Computed values

At the Stillinger-Weber (force field) level, Cd3SSe2 [R3] (+1% biaxial strain in the (0001) plane) shows a volume of 27.1 Å³/atom. According to PBE+U, rhombohedral Eu2ZnB6O12 [R-3, No. 148] has a net moment of 0.67 μB/atom. At the PET-OMat-S (machine-learned potential) level, MgHgS2 [P-4m2] (on the lattice of CdHgS2) shows an elastic constant C44 of 25.92 GPa, a Poisson's ratio (Hill average) of 0.297, a longitudinal speed of sound in a polycrystal of 3.768 km/s, a transverse speed of sound in a polycrystal of 2.024 km/s and an elastic Debye temperature of 225.5 K. According to DFT (PBEsol), monoclinic NiCo2As2Cl2 [Cm, No. 8] (+1.5% shear deformation between [010] and [001]) has a mean distance to the nearest neighbour of 2.208 Å, a shortest distance from As to its first shell of neighbours of 2.166 Å and a longest distance from As to its first shell of neighbours of 2.455 Å. At the SevenNet-l3i5+D3(BJ) (machine-learned potential) level, hexagonal BaGaBO3H2 [P63/m, No. 176] (remark: without LO-TO splitting) shows a top optical phonon of 1572 cm-1. At the DFT-LDA level, monoclinic GeSi2O6 [C2, No. 5] (-1.2% strain applied along the [001] axis) shows a mean electron mass of 0.59 m_e. At the DFT (r2SCAN) level, VPbS2 [P63/mmc] (-1% biaxial strain in the (11-20) plane) shows a lattice constant a of 3.256 Å, a lattice constant c of 17.19 Å, a density of 6.732 g/cm³, a mean distance to the nearest neighbour of 2.484 Å, a shortest distance from Pb to its first shell of neighbours of 2.884 Å and a longest distance from Pb to its first shell of neighbours of 3.292 Å. At the r2SCAN+rVV10 level, InGaSSe [P-6m2] shows a lowest optical phonon at the zone centre (negative if imaginary) of 19.57 cm⁻¹. At the GW (G0W0@LDA) level, tetragonal BiOBr [P4/nmm] shows a calculated smallest direct gap of 3.643 eV. Experimentally, it has a smallest direct gap of 3.0 eV (293 K, optical absorption). According to SevenNet-l3i5 (machine-learned potential), monoclinic HfGe2TiO8 [C2/m, No. 12] has a volume of 10.7 Å³/atom. According to DFT (PBE), YFe2B2 [I4/mmm] has a density of states within about 0.2 eV of the Fermi level of 0.731 states/eV per atom, a spin polarisation near the Fermi level of -44.48 % and a largest spin moment on one atom of 0.726 μB. At the DFT (r2SCAN) level, cubic HfW [Pm-3m, No. 221] shows a volume of 18.3 Å³/atom.